Simulation summary

Crystal & Space group & System & Theory & Atomic volume [Å³ per atom] \\
\hline
Cu4In3 & I4/mmm & - & SOGGA11 & 17.8 \\
hexagonal hafnium silicide (Hf₅Si₃) & P6₃/mcm & - & PBEsol & 18.0 \\
orthorhombic Y₂Pt intermetallic & Pnma & -1% (100) biaxial strain & PBEsol & 24.0 \\
orthorhombic lead tin mercury telluride (Pb₂SnHgTe₄) & Cmmm & - & r²SCAN & 32.7 \\